Simulation summary

Formula  System  Method  Remark  Result
a-HfO2 (6.7 OH/nm²)  reaction O-H* + HfCl4 → O-HfCl3* + HCl at a full inhibitor layer of 1,2-ethanedithiol (bound by ethanedithiol + OH* → C2H5S2* + H2O; 3.3 per nm²), 1.19 nm² supercell  r²SCAN+rVV10  not checked against measurements; an unconfirmed saddle; one patch of a glass that a learned potential made  transition-state energy (relative to the separated reactants) 0.07 eV; activation barrier (from the adsorbed state) 1.21 eV; shift of the transition-state energy by the inhibitor (inhibited less uninhibited surface, each at its best site) 1.71 eV
bare copper(111)  reaction Ru(chd)(CO)3 → Ru(chd)(CO)2* + CO* (Ru(chd)(CO)3 = tricarbonyl(1,3-cyclohexadiene)ruthenium) at a full inhibitor layer of pyridine (bound by pyridine → C5H4N* + ½ H2; 4.7 per nm²), less one molecule per cell,, 1.48 nm² supercell  rev-vdW-DF2//r²SCAN+rVV10  not checked against measurements; an unconfirmed saddle; the inhibitors move aside, over an unknown barrier  transition-state energy (relative to the separated reactants) 1.30 eV; activation barrier (from the adsorbed state) 1.87 eV; shift of the transition-state energy by the inhibitor (inhibited less uninhibited surface, each at its best site) 1.73 eV
bare ruthenium(0001)  reaction Hf(NMe2)4 → C8H23HfN4* + H* (by C-H scission; Hf(NMe2)4 = tetrakis(dimethylamido)hafnium) at a full inhibitor layer of 1-hexene (bound by BuCHCH2 → C6H11* + ½ H2; 4.4 per nm²), 1.57 nm² supercell  rev-vdW-DF2//r²SCAN+rVV10  not checked against measurements; the inhibitors move aside, over an unknown barrier  transition-state energy (relative to the separated reactants) 2.21 eV; activation barrier (from the adsorbed state) 2.79 eV; shift of the transition-state energy by the inhibitor (inhibited less uninhibited surface, each at its best site) 5.04 eV; reaction energy (from the separated reactants to the adsorbed products) 1.52 eV
bare tungsten(110)  reaction HfCl4 → HfCl3* + Cl* at a full inhibitor layer of octylphosphonic acid (bound by OctPO3H2 → PC8H18O3* + ½ H2; 5.4 per nm²), less one molecule per cell,, 1.48 nm² supercell  rev-vdW-DF2//r²SCAN+rVV10  not checked against measurements; a structure isn't fully relaxed; the reference layer relaxed to a lower form; the top may be a constrained point on the way into the layer; the true top may be higher  transition-state energy (relative to the separated reactants) 1.79 eV; shift of the transition-state energy by the inhibitor (inhibited less uninhibited surface, each at its best site) 4.40 eV
a-SiO2 (4.1 OH/nm²)  reaction O-[C3H9Si]* + Co(iPr-amd)2 → O-Co(iPr-amd)* + [C3H9Si]iPr-amd (Co(iPr-amd)2 = bis(N,N'-diisopropylacetamidinato)cobalt) at a full inhibitor layer of (dimethylamino)trimethylsilane (bound by SiMe3(NMe2) + H* → SiC3H9* + C2H7N; 2.8 per nm²), 1.45 nm² supercell  optB88-vdW//r²SCAN+rVV10  not checked against measurements; a higher saddle may lie on the way; from a constrained structure, not a true saddle; one patch of a glass that a learned potential made; the slab has a lower form  transition-state energy (relative to the separated reactants) 1.78 eV; activation barrier (from the adsorbed state) 2.95 eV
bare TiN(100)  reaction [C2H2N3]* + Mo(CO)6 → [C2H2N3]Mo(CO)5* + CO at a full inhibitor layer of 1,2,4-triazole (bound by triazole → C2H2N3* + ½ H2; 5.6 per nm²), less one molecule per cell,, 1.78 nm² cell  optB88-vdW//r²SCAN+rVV10  not checked against measurements; from a constrained structure, not a true saddle  transition-state energy (relative to the separated reactants) 0.52 eV; activation barrier (from the adsorbed state) 1.50 eV